DFT results

[r²SCAN+rVV10] rhombohedral Bi2Se3 (R-3m), Te on Se's site, on the 6c site with 3 Bi neighbours at a mean 2.85 Å: QTAIM charge of the Te atom with the defect in the 0 charge state = -0.38 e
[r²SCAN+rVV10] GaAlSb2 (P-4m2), Te_{Sb}, ordered alloy: QTAIM charge of the Te atom with the defect in the +1 charge state = -1.03 e